First-principles data

splitting of SiH3SiH2SiH2* into SiH3SiH2* and SiH2* on the tetragonal MoSi2(112) surface with silicon as the outermost layer
functional: optB88-vdW//rev-vdW-DF2
remark: the same calculation in rev-vdW-DF2 missed its lab check
activation energy from the adsorbed reactant: 0.67 eV

amorphous InGaZnO4 with 6.9 OH per nm², Ti atom (bonded to 4 Cl, and to O of the surface) of intact adsorbed TiCl4, coverage 0.86 per nm²
functional: r2SCAN+rVV10
remark: one small patch, and a learned potential made the glass; the surface is metastable, as it has a lower form; a bond of the surface opens
smallest bond length d(Ti–Cl): 2.27 Å
largest bond length d(Ti–Cl): 2.49 Å
Ti(adsorbate)-O(surface) bond distance: 1.69 Å
height along the surface normal, measured from the adsorbate-free slab's topmost heavy atom: 1.0 Å

Cu (space group Fm-3m, #225), vacancy-mediated migration of Na, substituting for Cu, as a complex with a vacant Cu site
functional: RPBE on r2SCAN geometries
remark: not checked against measurements
E_m (3D): 0.67 eV
highest saddle-point energy for solute jumps, relative to the most stable solute–vacancy pair: 0.08 eV
impurity–vacancy binding energy (positive if attractive): 0.32 eV

polar orthorhombic (Pca21) ZrO2, (001) film at 0% biaxial strain, uniform polarization reversal with oxygen crossing the cation planes, through Pbcm
functional: DFT-r2SCAN
remark: not checked against measurements
switching barrier E_b: 145.5 meV per formula unit
c-axis spontaneous polarization, half the polarization change on switching: 67.8 μC/cm²

the gas-phase reaction GeI4 + H2S → GeI3(SH) + HI
functional: r2SCAN-D4//PBE0-D3(BJ)
remark: not checked against measurements
reaction enthalpy ΔH_r at T = 298 K: 29.6 kJ/mol

reactant complex of the gas-phase reaction HfCpCl3 + SiF(OSiH3)3 → HfCl3F + Si(OSiH3)3(cyclo[CHCHCHCHCH]), singlet; second reactant: a molecular model of a fluoride; surface modeled: silica
functional: r2SCAN-D4//ωB97X-D3(BJ)
remark: not checked against measurements
relative enthalpy at 298 K (vs. separated reactants): -27.0 kJ/mol

amorphous HfO2 surface with 6.7 F atoms per nm², reaction aniline → NHPh* + H* (by N-H scission), lateral cell area 1.19 nm², under 10 Pa of gas
functional: transition-state theory on optB88-vdW//r2SCAN+rVV10
remark: r2SCAN+rVV10 missed its lab check on sticking probabilities; includes a rearrangement of the surface; one patch of a glass that a learned potential made; the slab has a lower form; with estimated vibrations
Arrhenius activation energy of the reaction from the adsorbed state at 250 °C: 1.22 eV
log10 of the rate constant from the adsorbed state in s⁻¹ at 250 °C: 0.8
log10 of the gross forward rate per site in s⁻¹ at 250 °C, not corrected for the reverse reaction: 0.5

polar orthorhombic (Pca21) ZrO2 with Mg on 3.12% of the cation sites and compensating vacancies on 1.56% of the O sites, (001) film at +1% biaxial strain, one quasi-random Zr31MgO63 cell, single domain, axis 1 the long one and 3 along the polarization as counted from fluorite
functional: r2SCAN+rVV10
remark: not checked against measurements
piezoelectric coefficient e33: -1.80 C/m²
piezoelectric coefficient e31: -2.11 C/m²
piezoelectric coefficient e32: -1.94 C/m²
piezoelectric coefficient e15: -0.37 C/m²
piezoelectric coefficient e24: 0.63 C/m²

In/Ta co-substituted Pca2₁ ZrO2 (In on 12.5% of cation sites, Ta on 12.5% of cation sites), fully relaxed Zr24In4Ta4O64 supercell, one special quasi-random structure
functional: DFT-HSE06
remark: not checked against measurements
mean electronic dielectric constant: 4.69

reaction MoF2(OH)(g) + e⁻ → MoF2⁺(g) + OH(g) + 2e⁻
functional: ωB97M-V//ωB97X-D3(BJ)
remark: not checked against measurements
thermodynamic threshold (T = 0 K): 13.09 eV

reaction of adsorbed H2 with adsorbed Cl to give adsorbed HCl and adsorbed H on Ru(0001) pre-covered with 6.9 Cl atoms per nm², 1.02 nm² of surface per periodic cell
functional: harmonic transition-state theory on optB88-vdW//rev-vdW-DF2
remark: the same calculation in rev-vdW-DF2 missed its lab check on clean surfaces' barriers; an adsorbed state may be short-lived
log10 of the reverse rate coefficient in s⁻¹ per surface site at 300 °C, for unit coverages of the reacting species: 4.8

rutile SnO2, N_O–V_O complex, charge +2, spin 1/2, about C2v symmetry, nucleus: N with 3 Sn at 2.07 to 2.25 Å, part of the defect and with the most spin
functional: DFT-HSE06
atomic p spin population ρ_p (PAW sphere): 0.604 electrons

wurtzite GaN alloyed with Ca and Si at 12.5% and 12.5% of the cation sites, respectively, fully relaxed Ga36Ca6Si6N48 supercell, one special quasi-random structure
functional: DFT-r2SCAN
remark: not checked against measurements
k_t²: 2.0 %

pristine TiN(100), reaction MoF6 → MoF6* (between the inhibitors) at a full inhibitor layer of butanethiol (bound by BuSH → C4H9S* + ½ H2; 5.6 per nm²), less one molecule per cell,, lateral cell area 1.78 nm², under 10 Pa of gas
functional: transition-state theory on rev-vdW-DF2//r2SCAN+rVV10
remark: not checked against measurements; from a constrained structure, not a true saddle; the adsorbed precursor is ionized, so this holds only at about one per cell; the inhibitors move aside, over an unknown barrier; the reference layer relaxed to a lower form; the top may be a constrained point on the way into the layer; with estimated vibrations
Arrhenius activation energy of the reaction from the adsorbed state at 400 °C: 0.24 eV
log10 of the rate constant from the adsorbed state in s⁻¹ at 400 °C: 10.4

gaseous Sn(NH2)2, name: diamidotin
functional: B2GP-PLYP-D3(BJ)//ωB97X-D3(BJ)
remark: not checked against measurements
adiabatic ionization energy: 8.45 eV
adiabatic electron affinity E_ea: 0.04 eV
vertical electron detachment energy of the anion: 0.51 eV

gas-phase reaction InCl2(NHiPr) → InHCl2 + HN=CMe2
functional: transition-state theory on ωB97M-V//PBE0-D3(BJ)
remark: not checked against measurements
decadic logarithm of k∞ in s⁻¹ at a temperature of 200 °C: -2.1
decadic logarithm of k∞ in s⁻¹ at a temperature of 300 °C: 0.5
decadic logarithm of k∞ in s⁻¹ at a temperature of 400 °C: 2.4

Al-terminated θ-CuAl2(100) with a flat, clean surface, cut with its top layer 1.09 Å above the next (Al) layer, primitive surface cell
functional: DFT-r2SCAN
remark: the bare face reconstructs in a wider cell
top-layer relaxation (negative inward): -23.6 %

first intermediate in the aqueous cleavage of the Si-Si bond of Si(OH)2-Si on an edge of a ten-atom cage cut from silicon and capped with H, as on a (100) face (a cluster model of silicon) by HF, 3 further explicit waters, etchant at 1 mol/L, associative path; at this point: adduct
functional: ωB97M-V/SMD//B3LYP-D4
WBI of the Si–Si bond to the leaving group: 0.76
IAO atomic charge at the Si centre: 1.24 e
partial charge on the leaving silicon from intrinsic atomic orbital analysis: -0.11 e
Wiberg bond index of the newly formed Si–F bond: 0.40

La5Ru2 (space group C2/c, #15), structure optimized with r2SCAN, axes chosen so that a > c > b
functional: PBEsol + Boltzmann transport with a constant mean free path
remark: not checked against measurements
transverse Lorentz-force magnetoresistance Δρ/ρ (mean over three axes, B × MFP = 100 T nm): 6.4 %
transverse Lorentz-force magnetoresistance Δρ/ρ (mean over three axes, B × MFP = 1000 T nm): 120 %
orbital Δρ_∥/ρ_0 averaged over three axes at Bℓ = 100 T·nm: 3.4 %
orbital Δρ_∥/ρ_0 averaged over three axes at Bℓ = 1000 T·nm: 46 %

amorphous Si3N4 with 4.3 NH2 and 4.3 NH per nm², reaction Mo(CO)6 → MoC6O6(NH2)* (in which the surface's Si-N bond parts, with what it took from the surface in brackets) at a full inhibitor layer of butyltrihydroxysilane (bound by Si(nBu)(OH)3 + NH2* → SiC4H11O3* + NH3; 3.4 per nm²), less one molecule per cell,, 1.16 nm² cell, gas at 10 Pa
functional: transition-state theory on ωB97M-V//r2SCAN+rVV10
remark: not checked against measurements; its edge-sharing tetrahedra may be unusually reactive; one patch of a glass that a learned potential made; the reference layer relaxed to a lower form; the slab has a lower form; with estimated vibrations
log10 of the rate constant from the adsorbed state in s⁻¹ at 250 °C: -11.4

MgF2(110), reaction Mg(CH3)* + F* + CH4(g) → Mg(CH3)2* + HF(g) at a top Mg atom (originally bonded to 5 F), 1.58 nm² cell
functional: rev-vdW-DF2//r2SCAN+rVV10
remark: not checked against measurements; a state may be metastable
reaction energy of ligand uptake: 3.57 eV

an isolated pair of neutral Ga and Mo atoms, lowest electronic state found, the interaction energy over the bare nuclei's repulsion
functional: scalar-relativistic r2SCAN
remark: not checked against measurements
Coulomb screening factor for atoms 2.2 Å apart: -7.11e-05
Coulomb screening factor for atoms 2.4 Å apart: -0.000129

H in-diffusion saddle point for the mixed Ni–Si termination of NiSi(010), axes b < a < c, 1.7 H atoms/nm², between its most stable site up to 2.15 Å deep and that 2.15 to 4.3 Å deep
functional: rev-vdW-DF2
H height above the topmost atoms of the clean surface: -2.38 Å
nearest H–Ni separation: 1.56 Å
nearest H–Si separation: 1.84 Å
q_Bader(H): -0.31 e

gas-phase reaction Nb(iPr)Cl4 → NbCl4 + iPr
functional: a collision-limit estimate on ωB97M(2)//PBE0-D3(BJ)
remark: not checked against measurements
upper limit of log10 k∞ (k∞ in s⁻¹) at 200 °C: 3.1
upper limit of log10 k∞ (k∞ in s⁻¹) at 300 °C: 6.0
upper limit of log10 k∞ (k∞ in s⁻¹) at 400 °C: 7.9